According to r²SCAN, a neutral Ga-on-Co antisite in Y2Co2Ga (P4/mbm) (30-atom cell) has a maximum host-atom displacement of 0.144 angstrom.

According to TM, palladium-site copper (CuPd) in InPdCoHf (F-43m) (1-in-8 replacement) (remark: doubtful: it includes the strain energy of another functional's geometry) has a substitutional energy of 1.01 eV.

At the PBEsol+SOC level, MnTl2Br6 (Fm-3m) shows a magnetization M of 0.33 Bohr magnetons per atom.

According to GGA-PBEsol, tin-site bismuth (BiSn) in SnZr3O8 (P-43m) (1-in-4 replacement) (remark: doubtful: the cell isn't fully relaxed) has a net spin magnetic moment per cell of 1 Bohr magnetons and a largest on-site spin moment of 0.145 Bohr magnetons.

At the PET-OMat-S (machine-learned potential) level, a neutral boron antisite on the silicon site (BSi) in Fe6BSi2 (P31m) (27-atom supercell, referenced to the pure elements) shows a formation energy of 0.78 eV.

According to r²SCAN, the Ni4PtCo4(110) surface (I4/mmm) (thickness t = 5.3 Å) has a DOS near EF (about ±0.2 eV) of 1.017 states/eV per atom, a spin polarisation in the vicinity of the Fermi level of -72.16 % and a largest on-site spin moment of 2.143 Bohr magnetons.

According to r²SCAN, a neutral vacancy on the hafnium sublattice (VHf) (site 1 of 2) in SnHf3O8 (C2/m) (36-atom supercell, referenced to the pure elements) has a formation energy of 18.60 eV.

According to PBEsol+DMFT, CuCo2Ru3 (Amm2) has a largest lasting magnetic moment of any d shell in the paramagnetic regime of 0.593 Bohr magnetons, a largest instantaneous d-electron local moment of 1.602 Bohr magnetons and a mass enhancement m*/m of 1.646.

At the r²SCAN+SOC level, Al6Ta (I4/mmm) shows a DOS near EF (about ±0.2 eV) of 0.339 states/eV per atom.

At the GGA-PBEsol level, Si substituting for Al (next to 6 Al, 3 Mo and 3 Nb) in NbMo3Al2C2 (P3m1) (1 in 8) shows a DOS near EF (about ±0.4 eV) of 0.545 states/eV per atom.

According to SevenNet-0 (machine-learned potential), a neutral V vacancy (8-fold site) in V3Pd2 (I4/mmm) (25-atom cell, V-rich) has a formation energy of 2.34 eV.

At the GGA-PBEsol level, AlPtLa (Pnma) shows an E_form of -1.03 eV/atom.

According to GGA-PBEsol, the AuPdSrAs2(100) surface (P4/nmm) (thickness t = 4.5 Å) has a surface energy σ of 0.76 J m-2.

According to GGA-PBEsol, PdZr2Si2 (P4/mbm) has a DOS near EF (about ±0.4 eV) of 0.416 states/eV per atom.

At the mTASK level, a neutral phosphorus antisite on the indium site (PIn) (site 2 of 3) in AlInPSb (Pmm2) (24-atom host supercell) shows a calculated max. energy gap near EF of 0.325 eV and a calculated electronic gap between occupied and empty levels of 0.325 eV.

At the PBE0@PBE level, a 2D slab of 1T-hafnium(IV) selenide (P-3m1) (2-layer) shows an EA of 4.32 eV.

At the GGA-PBEsol level, a neutral vacancy on the iridium sublattice (VIr) in BiIrO4 (P-1) (36-atom supercell, referenced to the pure elements) shows a formation energy of 5.38 eV.

According to HSE, a (100)-oriented film of CuIr (~11 Å thick ({111} of the parent cubic lattice)) has a calculated band gap of 0.00 eV.

At the GGA-PBEsol level, Ti3ZrCd8O16 (P2) shows an E_form of -2.00 eV/atom.

At the GGA-PBEsol level, a neutral hydrogen interstitial (H_i) in TiGeO4 (Cm) (36-atom host supercell) shows a net spin magnetic moment per cell of 1 Bohr magnetons and a largest on-site spin moment of 0.145 Bohr magnetons.

According to r²SCAN, scandium-site titanium (TiSc) in Ga2CuSc (P4/mmm) (1-in-8 replacement) has a DOS near EF (about ±0.4 eV) of 0.452 states/eV per atom.

According to GW (G₀W₀@r²SCAN), AgLaSeTe (P21/c) has a calculated max. energy gap near EF of 1.268 eV and a calculated electronic gap between occupied and empty levels of 1.268 eV.

At the HSE level, a (0001)-oriented film of AuPt2 (roughly 14 Å in thickness, a {111} face of the cubic parent, outermost platinum substituted with iridium) shows a calculated band gap of 0.00 eV.

At the GGA-PBEsol level, a neutral calcium antisite on the rubidium site (CaRb) in NiCaRb2F6 (Fm-3m) (30-atom host supercell) shows a net spin magnetic moment per cell of 5 Bohr magnetons and a largest on-site spin moment of 1.581 Bohr magnetons.

At the PBEsol+DMFT level, tin-site lead (PbSn) (site 2 of 3) in Sn6Mn6Lu (P6/mmm) (1-in-18 replacement) shows a largest lasting magnetic moment of any d shell in the paramagnetic regime of 3.196 Bohr magnetons and a largest instantaneous d-electron local moment of 3.432 Bohr magnetons.

At the r²SCAN level, Sn3Ag4Se8 (R-3m) shows a length of lattice vector a of 7.954 angstrom and a c-axis lattice parameter of 20.52 angstrom.

At the LAK level, oxygen-site phosphorus (PO) (next to 6 La) in CdLa3O4 (Pm-3m) (25% P-doped) shows a DOS near EF (about ±0.4 eV) of 0.364 states/eV per atom.

According to SevenNet-0 (machine-learned potential), Ni5Sc4Ca (P4/mmm) has an atomic volume of 16.8 Å³ per atom.

At the HSE level, LiNbO3-type MgTiO3 (R3c) shows a calculated band gap of 5.14 eV. Experiment gives MgTiO3 (R-3) a band gap of 3.7 eV (298 K).

According to r²SCAN+rVV10, a neutral iron antisite on the gold site (FeAu) in AuFe2Hf5 (I4/mcm) (32-atom supercell, referenced to the pure elements) (remark: doubtful: it includes the strain energy of another functional's geometry) has a formation energy of 2.34 eV.

According to r²SCAN, the Ga2In2P3As(010) surface (Cm) (thickness t = 4.0 Å) has an EA of 3.66 eV.

According to GGA-PBEsol, RhW (P4/mmm) has an atomic volume of 14.5 Å³ per atom.